Computed values

Calculations on Ca6PtP2 (P-62m) with r2SCAN+rVV10 yield a width of the hyperbolic frequency range of 0.57 eV and an average interband dielectric loss factor ε″ over the 800–2500 nm band of 7.2.